DFT results

| crystal | symmetry | case | method | remark | result |
|---|---|---|---|---|---|
| amorphous indium gallium zinc oxide with an atomic ratio of In:Ga:Zn = 5:1:3 | - | In atom (neighbours O at 2.07, 2.10, 2.12, 2.15 and 2.29 Å; nearest metal In at 3.21 Å; 3.31 Å from the defect) at an O vacancy with one H 2.4 Å away (charge 0; as H on metal; the missing O was bonded to 2 In, 1 Ga and 1 Zn; the metals nearest to the vacant site are In at 2.0 Å, In at 2.0 Å, In at 2.6 Å, In at 3.3 Å and Ga at 3.5 Å) | LAK on r²SCAN geometries | a learned potential made the glass; the structure isn't a minimum in HSE06; it may ionize in a larger cell; this form is never the stable one in HSE06 | net s spin on the atom (in its PAW sphere) 0.005 electrons; net p spin on the atom (in its PAW sphere) 0.000 electrons; net d spin on the atom (in its PAW sphere) 0.000 electrons |
| amorphous indium gallium zinc oxide with an atomic ratio of In:Ga:Zn = 2:3:1 | - | O atom (bonded to 1 In and 2 Ga; 3.88 Å from the defect) at interstitial H (charge +1; as a hydroxyl; nearest metals Ga at 2.5 Å, In at 2.7 Å, In at 2.9 Å, Zn at 3.1 Å and Ga at 3.1 Å) | DFT-r2SCAN | not checked against measurements; a learned potential made the glass; without the cell's charged background, about 0.2 eV higher per unit of positive charge; with the core hole its sign may differ | initial-state O 1s binding-energy shift (relative to its element's mean in the defect-free film) -0.17 eV; initial-state O 1s binding-energy shift (relative to the same atom without the defect) 0.10 eV |
| cubic Sc2O3 | - | nitrogen-vacancy pair (N_O–V_Sc), charge +4, C1 symmetry, local vibrational mode: the highest of 5 found about its light atoms | DFT-r2SCAN | its lab check passed, but had no case like this | isotope shift of the harmonic wavenumber (¹⁵N in place of ¹⁴N at the defect's N) -35.6 cm-1; isotope shift of the harmonic wavenumber (¹⁸O in place of ¹⁶O at an O 1.23 Å from the defect's N) -15.6 cm-1 |
| CuAu-I ordered InGaAs2 | No. 115 | sulfur-vacancy pair (S_As–V_In), In and Ga in alternate (001) planes (the real alloy is mostly random), charge -2, Cs symmetry, local vibrational mode: the only one | DFT-r2SCAN | may lie within the host's longitudinal optical band | isotope shift of the harmonic wavenumber (³⁴S in place of ³²S at the defect's S) -5.6 cm-1 |
| alpha-cristobalite SiO2 (101) surface carrying 4.9 × 10¹⁴ single silanols/cm² | - | band of the umbrella of CH3 bonded to C (2 modes per cell) at the reacting site after the step O-SiMe3* + AlMe2(OiPr) → O-AlMe(OiPr)* + SiMe4 (earlier: SiMe3(NMe2) binds at O-H and loses NMe2 as HNMe2), 1.6 nm² supercell | DFT-PBEsol | such values missed their lab check in r2SCAN+rVV10; the product may have lower forms | harmonic wavenumber (intensity-weighted mean) 1334 cm-1 |
| amorphous indium-gallium oxide (1:2 In:Ga) | - | O atom (of a hydroxyl; neighbours Ga at 2.01 Å (which has 5 O), In at 2.20 Å (6 O); H at 0.973 Å; 0.97 Å from the defect) at interstitial H (charge -1; as a hydroxyl; nearest metals Ga at 2.4 Å, Ga at 2.6 Å, In at 2.7 Å, Ga at 2.9 Å and In at 2.9 Å) | DFT-r2SCAN | not checked against measurements; a learned potential made the glass; metals trap two of the electrons, and in HSE06 such forms are almost never as stable as charge +1; includes a lasting rearrangement of the glass; without the cell's charged background, about 0.2 eV higher per unit of positive charge; with the core hole its sign may differ | initial-state O 1s binding-energy shift (relative to its element's mean in the defect-free film) 0.45 eV; initial-state O 1s binding-energy shift (relative to the same atom without the defect) 0.87 eV |
| Ir | No. 225 | substitutional-interstitial Mn-N pair (Mn on the Ir site), supercell, N_sites = 108 | RPBE on rescaled r²SCAN geometries | not checked against measurements; the functionals find different magnetic states; only an order of magnitude, with no vibrational entropy | log10 of the equilibrium pairing constant (the pairs' concentration over the product of the lone atoms', all per host atom, in dilute solution at 100 °C) 8.8; log10 of the equilibrium pairing constant (the pairs' concentration over the product of the lone atoms', all per host atom, in dilute solution at 400 °C) 5.2 |
| amorphous Ga-Zn oxide (Ga:Zn = 1:1) | - | O atom (bonded to 1 Ga and 2 Zn; 3.14 Å from the defect) at interstitial H (charge +1; as a hydroxyl; nearest metals Zn at 2.4 Å, Zn at 2.4 Å, Zn at 2.6 Å, Ga at 2.7 Å and Zn at 2.7 Å) | HSE06 on r²SCAN geometries | such values missed their lab check; a learned potential made the glass; includes a lasting rearrangement of the glass | quadrupole coupling C_Q of ¹⁷O 4.32 MHz |
| rhombohedral BaTiO3 | No. 160 | gold substituting for barium | DD-RSH-CAM | spin-orbit coupling matters here, and is left out; less sure for a partly filled d or f shell; a charge may not be stable; the carriers may be the host's own; this method missed its lab check | transition level above valence band (+3/+2) 0.43 eV; transition level below conduction band (+3/+2) 4.76 eV; transition level above valence band (+2/+1) 0.51 eV; transition level below conduction band (+2/+1) 4.68 eV |
| diamond cubic Si | No. 227 | arsenic-selenium pair (As_Si–Se_Si), charge 0, spin 1/2, about C3v symmetry, nucleus: Se with 3 Si at 2.41 Å, part of the defect, 2.41 Å from the atom with the most spin | r²SCAN on HSE06 geometries | probably depends on the cell's size; the isotropic part lacks core polarization; in a test radical the isotropic part was over 25% off the all-electron value | isotropic ⁷⁷Se hyperfine coupling a 913 MHz; axial ⁷⁷Se hyperfine coupling b (A∥ = a + 2b) 14.8 MHz |
| gas-phase reaction Mo(MeCp)(CO)2(NO) + Si(NH2)4 → Mo(NHSi(NH2)3)(CO)2(NO) + MeCpH | - | second reactant: a molecular model of an amino group; surface modeled: silicon nitride; MeCpH: 1-methylcyclopentadiene | transition-state theory with Eckart tunneling on ωB97M-V//ωB97X-D3(BJ) (ωB97X-V for some structures) | not checked against measurements; another of the model's groups binds in the highest saddle, which may lie too low | log10 of the rate constant in cm³ molecule⁻¹ s⁻¹ (100 °C, high-pressure limit) -31.2; log10 of the rate constant in cm³ molecule⁻¹ s⁻¹ (200 °C, high-pressure limit) -28.0; log10 of the rate constant in cm³ molecule⁻¹ s⁻¹ (300 °C, high-pressure limit) -25.9; log10 of the rate constant in cm³ molecule⁻¹ s⁻¹ (400 °C, high-pressure limit) -24.5 |
| an extra W atom in organosilicate glass (SiCOH) with one methyl group to three Si | - | charge +1, mean over cells | DFT-r2SCAN | not checked against measurements; the glass is a bond-switching model; charge or spin leaves the guest in some cells; an electronic state is unsure; a lower path may be missing; a saddle is unconfirmed | barrier to migrate 10 Å from its lowest site 2.99 eV |